the polar orthorhombic Pca21 phase of ZrO2 in which yttrium replaces 6.25% of the cations, filling consecutive cation planes normal to c one at a time, and 1.56% of the oxygen atoms are removed for charge balance (homogeneous switching, Pca2_1 → Pbcm → Pca2_1 with O crossing the cation planes, stress-free Zr30Y2O63 cell) was studied in r2SCAN+rVV10 (remark: this method missed its lab check; real films switch at far lower fields), where its intrinsic coercive field from max. dE/dP along the path, forward switching equals 14.5 MV/cm and its intrinsic switching field from the maximum slope of the energy path, backward equals 14.6 MV/cm. polar orthorhombic (Pca21) Hf0.5Zr0.5O2 with Ga on 6.25% of the cation sites and compensating vacancies on 1.56% of the O sites ((001)-oriented film at -3% epitaxial strain, biaxial, one Hf15Zr15Ga2O63 special quasirandom structure, uniform switching in which polar layers become spacers and vice versa) was studied in r2SCAN+rVV10 (remark: this method missed its lab check; real films switch at far lower fields), where its intrinsic coercive field from max. dE/dP along the path, forward switching equals 9.7 MV/cm and its intrinsic switching field from the maximum slope of the energy path, backward equals 7.8 MV/cm.